First-principles data

According to mBEEF, rhombohedral Ta3Mo4 (space group R-3m) has a DOS within ~0.2 eV of EF of 0.470 states/eV per atom.

According to rVV10, monoclinic ordered Hf0.5Ti0.5Te2 (space group P2/m) (at 4.5 GPa) has a DOS within ~0.2 eV of EF of 0.388 states/eV per atom.

According to rSCAN, cubic MgPt6Ag (space group Fm-3m) (remark: doubtful) has a DOS within ~0.2 eV of EF of 0.784 states/eV per atom.

At the vdW-DF level, TiAg2In (space group P2/m) shows a DOS within ~0.2 eV of EF of 0.791 states/eV per atom and an average electron speed at the Fermi level of 3.016 10⁵ m/s.

At the DFT-HSE06 level, orthorhombic ZrRhPdPt (space group Pmmm) shows a DOS within ~0.2 eV of EF of 0.572 states/eV per atom, an average electron speed at the Fermi level of 4.266 10⁵ m/s, a Voigt–Reuss–Hill shear modulus of 103.4 GPa, a modulus of elasticity (Hill average) of 268.4 GPa, a Hill-averaged Poisson ratio of 0.298 and a longitudinal wave velocity of the polycrystalline aggregate of 5.219 km s⁻¹.

At the DFT-HSE06 level, cubic LiAgIn2 (space group Fm-3m) shows a DOS within ~0.2 eV of EF of 0.266 states/eV per atom and an average electron speed at the Fermi level of 14.14 10⁵ m/s.

At the HISS level, rhombohedral Sr2Au3Si (space group R-3m) shows a DOS within ~0.2 eV of EF of 0.336 states/eV per atom.

At the TPSS level, tetragonal Ni4AuAl3 (space group P4/mmm) shows a DOS within ~0.2 eV of EF of 0.463 states/eV per atom.

According to PBEsol+D3(BJ), tetragonal SrHg2Mg2 (space group I4/mmm) has a DOS within ~0.2 eV of EF of 0.547 states/eV per atom.

According to HSEsol+SOC, hexagonal Zr3Pt2NiGa3 (space group P-62m) has a DOS within ~0.2 eV of EF of 0.183 states/eV per atom.

According to HSEsol, TaNi5 (space group F-43m) has a DOS within ~0.2 eV of EF of 0.421 states/eV per atom.

According to WC, hexagonal NbCu2 (space group P6/mmm) (on the lattice of NbAu2) has a DOS within ~0.2 eV of EF of 0.422 states/eV per atom and an average electron speed at the Fermi level of 3.833 10⁵ m/s.

At the PBEsol+D3 level, trigonal SrMgAu2Ge2 (space group P-3m1) shows a DOS within ~0.2 eV of EF of 0.356 states/eV per atom.

According to DFT-PBEsol, Pd4CuIn3 (space group P4/mmm) has a DOS within ~0.2 eV of EF of 0.355 states/eV per atom.

At the DFT-r2SCAN level, rhombohedral Li2B (space group R-3m) (on the lattice of Mg2B) shows a DOS within ~0.2 eV of EF of 0.248 states/eV per atom, a direction-averaged Drude plasma frequency of 4.941 eV, an in-plane Drude plasma frequency of 5.600 eV, a bare c-axis plasma frequency ωp,c of 3.245 eV, a direction-averaged ρλ of 15.53 10⁻¹⁶ Ω m² and an ab-plane ρ × λ of 12.34 10⁻¹⁶ Ω m².

At the AM05+SOC level, 1T-VSe2 (-1% uniaxial strain along [0001]) shows a DOS within ~0.2 eV of EF of 0.629 states/eV per atom, a maximum site-projected spin moment of 0.665 Bohr magnetons and a maximum absolute local orbital moment of 0.006 Bohr magnetons.

According to HISS, trigonal Ge3Si2C (space group P3m1) has a DOS within ~0.2 eV of EF of 0.019 states/eV per atom, a Voigt–Reuss–Hill shear modulus of 77.02 GPa, a modulus of elasticity (Hill average) of 186.4 GPa, a C11 of 205.2 GPa, a C12 of 53.84 GPa and a C13 of 46.52 GPa.

According to r2SCAN+SOC, RhNiCu2 (space group Fm-3m) has a DOS within ~0.2 eV of EF of 1.172 states/eV per atom, a maximum site-projected spin moment of 0.683 Bohr magnetons and a maximum absolute local orbital moment of 0.055 Bohr magnetons.

According to PBEsol+SOC, tetragonal Ba2FeO2F2 (space group I4/mmm) has a DOS within ~0.2 eV of EF of 0.326 states/eV per atom, a maximum site-projected spin moment of 3.173 Bohr magnetons and a maximum absolute local orbital moment of 0.035 Bohr magnetons.

According to DFT-PBEsol, Zr2AuB2 (space group Cmmm) (on the lattice of Ti2AuB2) has a DOS within ~0.2 eV of EF of 0.354 states/eV per atom, a direction-averaged Drude plasma frequency of 4.932 eV and a direction-averaged ρλ of 12.34 10⁻¹⁶ Ω m².

According to LDA (VWN), tetragonal TaV2Mo5 (space group I4/mmm) has a DOS within ~0.2 eV of EF of 0.560 states/eV per atom.

According to DFT-r2SCAN, hcp Fe (space group P63/mmc) (+0.75% shear strain between [0001] and [1-100]) has a DOS within ~0.2 eV of EF of 1.147 states/eV per atom, an average electron speed at the Fermi level of 3.829 10⁵ m/s, a ΔE vs. the undeformed cell of 0.314 meV per atom and a shearing stress of 1.370 GPa.

At the DFT-PBEsol level, Au3Pd (space group P63/mmc) shows a DOS within ~0.2 eV of EF of 0.316 states/eV per atom.

At the DFT (LDA) level, Ni3S (space group Cmcm) (+1.5% biaxial strain in the (001) plane) shows a DOS within ~0.2 eV of EF of 0.978 states/eV per atom.

According to DFT-r2SCAN, cubic Fe7Mn (space group Im-3m) has a DOS within ~0.2 eV of EF of 0.672 states/eV per atom, a spin polarization near EF of -59.84 % and a maximum site-projected spin moment of 3.440 Bohr magnetons.

According to DFT-HSE06, Pb2CGe (space group I-42d) has a DOS within ~0.2 eV of EF of 0.038 states/eV per atom.

According to DFT-PBEsol, orthorhombic CaAuLi (space group Imm2) (at 4.5 GPa) has a DOS within ~0.2 eV of EF of 0.465 states/eV per atom.

At the rMS-RPBEl level, dhcp Pd (+0.8% uniaxial strain along [11-20]) shows a DOS within ~0.2 eV of EF of 2.072 states/eV per atom, an average electron speed at the Fermi level of 2.478 10⁵ m/s, a ΔE vs. the undeformed cell of 0.307 meV per atom and an axial stress under uniaxial loading (tensile positive) of 0.639 GPa.

At the DFT-PBEsol level, orthorhombic LaNiO3 (space group Imma) shows a DOS within ~0.2 eV of EF of 0.367 states/eV per atom.

According to DFT-r2SCAN, tetragonal Ti4AgAl5 (space group P4/mmm) has a DOS within ~0.2 eV of EF of 0.650 states/eV per atom.

At the DFT-HSE06 level, orthorhombic Zr4NiCu (space group Cmmm) shows a DOS within ~0.2 eV of EF of 0.475 states/eV per atom.

At the DFT-r2SCAN level, tetragonal Sn2CGe (space group P-4m2) shows a DOS within ~0.2 eV of EF of 0.044 states/eV per atom.